Simulation summary

r²SCAN predicts that TaRuPd4 (space group F-43m) has a magnetic moment of 0.2 μB/atom. PET-MAD-S 1.6 (machine-learned potential) predicts that Ag2SnBiTe4 (space group Imma, #74) (Imma site ordering, fraction of unlike pairs = 46%) has an energy relative to the P2/m order of 0.085 meV/atom.